| Formula | Case | Functional | Remark | Reactive adsorption energy from the gas (negative if exothermic) [eV] |
|---|---|---|---|---|
| Sn(NMe2)4 adsorbed on Si0.5Ge0.5(100), with OH on each dimer's Si and H on its Ge, on alternate sides of the row | coverage 0.82 per nm², reacted: SnC8H26N4 (with H2 from the surface, on Ge) | RPBE-D3//r2SCAN+rVV10 | not checked against measurements; one random arrangement of the alloy; other products may be lower | -2.13 |
| acetylacetone (enol) adsorbed on Si(100)-(2×1), with one H on each dimer atom | coverage 0.85 per nm², reacted: C5H9O2 (with H from the surface, on Si) | HSE06-D3//r2SCAN+rVV10 | not checked against measurements; other products may be lower | -1.29 |